RPBE ΔSCF on r2SCAN+rVV10 geometries run on Ru(0001) (clean surface), C atom (in C9H15Pt; bonded to H, 2 C and Pt, and to Ru of the surface; C-C 1.46 to 1.48 Å, C-Pt 2.41 Å, C-surface Ru 2.32 Å; one of 2 alike) of the adsorbed product of the step Pt(MeCp)Me3 → C9H15Pt* + H* (Pt(MeCp)Me3 dissociates at a C-H bond of the ring's methyl), adsorbed at an areal density of 0.99/nm² (remark: not checked against measurements; the product may have lower forms) finished: core-level C 1s binding-energy shift (relative to C bonded to H, 2 C and Pt in gaseous Pt(MeCp)Me3, C-C 1.43 Å, C-Pt 2.33 Å, after adding the adsorbate-free surface's work function) = -0.06 eV
DD-RSH-CAM run on GaAlSb2 (space group P-4m2), Ti on Ga's site, an ordered alloy (remark: this method missed its lab check) finished: highest stable charge = 0.00 e, lowest stable charge = -1 e